Simulation summary

monoclinic CaBi(BF₄)F₆ (P2₁/c, #14) by DFT-r2SCAN => volume 13.9 Å³/atom
tetragonal iron silicide Fe₈Si (I4/mmm, #139) by DFT-r2SCAN => electrons per atom (filled shells, Fe 3d) 6.8, band centre from the Fermi level (filled shells, Fe 3d) -2.61 eV, electrons per atom (filled shells, Si 3p) 3.3, band centre from the Fermi level (filled shells, Si 3p) -4.73 eV